Simulation summary

According to rSCAN, orthorhombic ordered Sn<sub>0.25</sub>Si<sub>0.75</sub> [Pmma] (-1% [001] uniaxial strain) has a theoretical band gap of 0.00 eV.

At the HSE06 level, AgSnSb [F-43m] (+0.75% uniaxial strain along [001]) shows a theoretical band gap of 0.00 eV.